{"compound": "stannite Ag2S4SiZn", "method": "r2SCAN meta-GGA", "net magnetization [μB per atom]": 0.00}
{"compound": "orthorhombic GaSb2Sm (0 4 1) surface", "space_group": "C2221", "method": "r²SCAN+rVV10", "electron work function [eV]": 4.05}
{"compound": "tetragonal Pd40PrSn8Y7", "space_group": "I4/mmm", "method": "r2SCAN meta-GGA", "shear modulus G [GPa]": 47, "Young modulus [GPa]": 127}
{"compound": "triclinic Mg4N4Ti", "space_group": "P-1", "system": "neutral N vacancy (VN), N-rich", "method": "r2SCAN meta-GGA", "formation energy E_f [eV]": 3.56}
{"compound": "tetragonal N4Sc4Ti", "space_group": "I4/m", "system": "neutral N vacancy (VN)", "method": "r2SCAN meta-GGA", "M_tot(with vacancy) − M_tot(pristine) [μB]": 0.81}
{"compound": "hexagonal Al5Co2", "space_group": "P63/mmc", "system": "interstitial Se (Se(i))", "method": "r2SCAN meta-GGA", "binding energy of an extra selenium atom to the host lattice [eV]": -3.06, "partial atomic volume of a single added Se atom [Å3]": 22.8, "net cell magnetic moment change ΔM for one added Se atom [μB]": 0.00}
{"compound": "CsCl-type ZnZr (1 1 0) surface", "method": "r2SCAN meta-GGA", "remark": "on (110), with the saddle 0.38 eV below the gas", "activation barrier Ea for dissociative adsorption of NH3(g) calculated with the r2SCAN functional [eV]": 0.00}
{"compound": "cubic potassium hexafluorosilicate (1 1 1) surface", "space_group": "Fm-3m", "method": "r²SCAN+rVV10", "CBM depth below vacuum (semi-local functional) [eV]": -0.39, "semi-local DFT ionization potential (IP) [eV]": 8.31}
{"compound": "SrNi3", "space_group": "R-3m", "method": "DFT (PBEsol)", "volumetric mass density [g/cc]": 7.32, "energy relative to competing phases [meV atom⁻¹]": 50, "density of states at the Fermi energy [per eV per atom]": 0.80}
{"compound": "orthorhombic Co6Ge2Si", "space_group": "Amm2", "method": "r2SCAN meta-GGA", "shear modulus G [GPa]": 83, "Young modulus [GPa]": 218}
{"compound": "Li4ZrTiN4", "space_group": "P-3m1", "method": "r2SCAN meta-GGA", "V/N [Å^3/atom]": 9.4}
{"compound": "triclinic CeO24Zr11 (0 0 1) surface", "space_group": "P1", "method": "r2SCAN meta-GGA", "NH3 adsorption energy (ΔE_ads) at a cationic metal or metalloid center [eV]": -1.13}